First-principles data

When Re substituting for Hf in AlB2-type HfB2 (space group P6/mmm) (1 in 8) is calculated with DFT (LDA), the substitutional energy is 3.8 eV.
When a (0001)-oriented surface of PtNi2Cu3 (space group R-3m) (12.5 Å thick layer) is calculated with DFT-r2SCAN, the mean nearest-neighbour (NN) spacing is 2.530 Å, the slab thickness between the outermost nuclei is 10.44 Å and the shortest interatomic distance is 2.524 Å.
When Ag substituting for Cu in La5CuBi3 (space group P63/mcm) (1 in 4) is calculated with DFT-PBEsol, the substitutional energy is -0.3 eV.
We ran DFT-PBEsol on the Pb_Ti defect (next to 3 C) in Ti4Ga2CN (space group P-3m1) (substituted fraction x = 1/16) and found that its substitutional energy is 5.3 eV.
When the (100) surface of CaVAs2O8 (space group C2/m) (4.0 Å film) is calculated with HSEsol, the electron affinity (EA) is 6.2 eV.
When the neutral Ti_Ca defect in CaTiIr2Ge (space group I-4m2) (cell size N_atoms = 25) is calculated with HISS, the DOS within ~0.4 eV of E_F is 0.435 states/eV per atom.
We ran DFT-r2SCAN on the (110) surface of Ni5As (space group C2/m) (8.1 Å film) and found that its work function Φ is 5.0 eV.
We ran HSE12 on the Pd_Si defect (site 6 of 8) in 24R-silicon carbide (x_Pd = 3.12%) (remark: doubtful: the step to a band edge, which was taken from another method's bands, may not hold here) and found that its calculated E_gap (HOMO-LUMO) is 0.409 eV.
When a (10-11)-oriented surface of SrAg2Te2 (space group P-3m1) (10.6 Å thick layer) is calculated with DFT-r2SCAN, the γ_surf is 0.2 J/m^2.
We ran DFT-r2SCAN on a (010)-oriented surface of GdO2 (space group C2/m) (3.9 Å thick layer) and found that its γ_surf is 1.2 J/m^2.
When MnFeCo3Pd3 (space group C2/m) is calculated with DFT-PBEsol, the calculated band gap E_g is 0.0 eV.
When the (001) surface of NbNi2 (space group I4/mmm) (15.6 Å film) is calculated with DFT-PBEsol, the γ_surf is 2.7 J/m^2.
When Fe substituting for Cr in CrPd9Ag2 (space group P4/mmm) (1 in 4) is calculated with DFT-r2SCAN (remark: not the ground state; doubtful), the cell spin magnetic moment is 16.34 μB.
When Cd substituting for Zn in stannite Cu2ZnGeSe4 (space group I-42m) (1 in 4) is calculated with DFT-r2SCAN, the calculated E_gap (HOMO-LUMO) is 0.092 eV.
We ran DFT (LDA) on ZnPSeS2 (space group C2/m) (remark: doubtful: it includes the strain energy of another functional's geometry) and found that its formation energy from the elements is -0.4 eV per atom.
When a (110)-oriented surface of Co2ZnAl3 (space group P4/mmm) (4.0 Å thick layer) is calculated with SevenNet-0 (machine-learned potential), the γ_surf is 1.7 J/m^2.